Calculated properties

Rh(hfac)(CO)2 adsorbed on Rh(111) precovered with 11.4 Al per nm², 1.57 nm² cell, hfac: hexafluoroacetylacetonate by optB88-vdW//rev-vdW-DF2 (remark: the same calculation in rev-vdW-DF2 missed its lab check on clean surfaces; the surface itself rearranges; it may split as it lands; the layer has a lower arrangement that the search missed; the search may have missed a lower arrangement of the layer) → Ead (negative = bound) -5.60 eV
CoCp2 adsorbed on aminated monoclinic HfO2(001), with 3.8 bridging NH2 and 3.8 bridging OH per nm², not dissociated, surface concentration 0.95E14 cm-2 by ωB97M-V//r2SCAN+rVV10 (remark: not checked against measurements; the surface is metastable, as it has a lower form) → energy of adsorption, negative when adsorption is favorable -0.74 eV